First-principles data

Within DFT-r2SCAN, NiPt5 (Cmmm, #65) is found to have a largest atomic moment of 1.23 μB, a magnetisation of 0.29 T, a size of the spin polarisation at Fermi level of 14 % and a lead of parallel spins over the best other order of 6 meV per magnetic atom.
Ag2In2Te3Se (C2, #5) was studied in r2SCAN+rVV10, where its density equals 5.90 g/cm³, its energy above competing phases equals 6 meV/atom and its cohesive energy equals 3.09 eV/atom.